Calculated properties

According to r2SCAN+U, Mg7VO8 [Fm-3m] has a density of 3.84 g/cm³ and an energy relative to competing phases of 8 meV per atom.
According to rev-vdW-DF2, (NO2)(SO3F) [R3m] has a net spin moment of 0.00 μB per atom.